Computed values

r²SCAN with semicore states gives an In atom (bonded to 5 O at 2.05 to 2.21 Å) in In2O3 in the amorphous state (quenched sample no. 5, free of defects) (remark: such values missed their lab check, which had only other elements; a learned potential made the glass; the sign means little, as η is near 1) a ¹¹⁵In NMR quadrupolar coupling parameter C_Q of 314 MHz.